Simulation summary

HISS gives Pt_Ge in diamond-cubic Ge (Fd-3m) (spin state with total moment 1 μB for defect charge +1 and 0 μB for defect charge 0) (remark: the spin is unsure; such values missed their lab check) a PL band width W(0 K) for electron capture by the +1 state of 0.09 eV.

r²SCAN+rVV10 predicts that polar orthorhombic (Pca21) ZrO2 with Bi on 12.5% of the cation sites and compensating vacancies on 3.12% of the O sites (stress-free, one quasi-random Zr28Bi4O62 cell, uniform polarization reversal through the tetragonal structure) (remark: not checked against measurements; the tetragonal structure is distorted; the reversed state isn't stable) has a barrier height to the tetragonal (t) phase of 21.4 meV per formula unit.

transition-state theory on HSE06-D3(BJ)//r²SCAN+rVV10 predicts that the reaction OH* + phenol → OPh* + H2O on methylated amorphous SiO2 (a model of SiOCH), with 2.8 Si-CH3 and 1.4 OH per nm² (1.45 nm² cell, gas at 10 Pa) (remark: r2SCAN+rVV10 missed its lab check on sticking probabilities; one patch of a glass that a learned potential made; the slab may have a lower form; with estimated vibrations) has an Arrhenius activation energy at 250 °C, relative to the adsorbed state of 1.47 eV, a log10 of the surface reaction rate constant relative to the adsorbed state, k in s⁻¹, T = 250 °C of -2.4, a log10 of the backward rate constant (s⁻¹) at 250 °C of 0.9 and a decadic logarithm of the reaction probability per incident molecule at 250 °C of -11.9.

PBEsol on r²SCAN geometries gives interstitial W in Ta2N (P-31m) (remark: not checked against measurements; a lower, disordered structure isn't counted; it pushes an atom of N off its site) a dissolution energy of W, referenced to bulk W of 9.00 eV.